DFT results

Calculations on tetragonal Pd₆MnAl (#123) with r²SCAN yield a bulk modulus of 170 GPa.

Calculations on cubic AsS₂ (#205) with r²SCAN+D3(BJ) yield a bulk modulus of 80 GPa.

Calculations on rhombohedral IrLaH₆ (#166) with r²SCAN yield a bulk modulus of 74 GPa.

With GGA-PBEsol, we obtain for tetragonal Mo₅W₂ (#139) a bulk modulus of 293 GPa.